Crystal; System; Method; Remark; C_Q(¹⁷O) [MHz]; EFG asymmetry parameter η
InGaZnO4 in the amorphous phase; "O atom (bonded to 1 In, 1 Ga and 1 Zn; 3.26 Å from the defect) at an O vacancy (charge +2; the missing O was bonded to 2 In, 1 Ga and 1 Zn; nearest metals Ga at 2.1 Å, In at 2.4 Å, Zn at 2.6 Å, In at 2.8 Å and Zn at 3.2 Å)"; DFT (r2SCAN); "such values missed their lab check; a learned potential made the glass; includes a lasting rearrangement of the glass"; 5.48; 0.45